Calculated properties

compound & symmetry & method & remark & electron effective mass [electron masses] \\
\hline
aluminum thiophosphate & I$\bar{4}$, No. 82 & LDA & - & 0.87 \\
Al8As5Sb3 & R3m & optPBE-vdW & - & 0.11 \\
BiBa$_{2}$SbO$_{5}$ & P2$_{1}$, No. 4 & HSE06 & - & 0.59 \\
NbZrO$_{4}$F & P222$_{1}$, No. 17 & PBEsol & doubtful & 1.70 \\
BaGe2Br6 & C2/m & rVV10 & - & 0.52 \\
ordered MgSe$_{0.5}$Te$_{0.5}$ & R$\bar{3}$m, No. 166 & PBEsol & - & 0.24 \\
Mg2Si2P3Sb & C2 & r²SCAN & - & 0.32 \\
lithium triniobate & Cm, No. 8 & r²SCAN & doubtful & 3.18 \\
Mg$_{2}$Li$_{2}$SbAs & P4mm, No. 99 & PBEsol & - & 0.27 \\
Cd$_{3}$BeS$_{2}$Te$_{2}$ & R3m, No. 160 & AK13 & - & 0.27 \\
Mg4SiGeO8 & F-43m & WC & - & 0.36 \\
Mg$_{2}$Cd$_{2}$SeS$_{3}$ & C2, No. 5 & PBEsol & - & 0.19 \\
YZnAsS & R-3m & HSE06+D3(BJ) & - & 0.16 \\
Fr2K4I4BrCl & Cm & PBEsol & - & 0.34 \\
YLuSi2O7 & C2 & r²SCAN+D3(BJ)-ATM & - & 0.52 \\
ordered Ge$_{0.1}$Si$_{0.9}$ & I$\bar{4}$, No. 82 & PBEsol & doubtful & 0.26 \\
In$_{2}$MgSiO$_{6}$ & R$\bar{3}$, No. 148 & MGGAC & - & 0.32 \\
ZnHgMg$_{2}$Te$_{2}$S$_{2}$ & Fmm2, No. 42 & r²SCAN & - & 0.17 \\
Hf2ZrSe4S2 & Cm & vdW-DF2 & - & 0.60 \\
ScK$_{2}$Cl$_{5}$ & P4/mmm, No. 123 & WC & doubtful & 2.46 \\
Al$_{2}$MgSeS$_{2}$Te & P1, No. 1 & LDA & - & 0.29 \\
SnGe$_{2}$SiS$_{8}$ & P$\bar{4}$, No. 81 & PBEsol & - & 0.56 \\
TaGaBa$_{2}$O$_{6}$ & Fm$\bar{3}$m, No. 225 & PBEsol & doubtful & 1.14 \\
HgSbO$_{2}$I & P2$_{1}$/m, No. 11 & HSE06 & doubtful: it relaxed to a cell whose proportions differ from the given one's by over 8% & 1.19 \\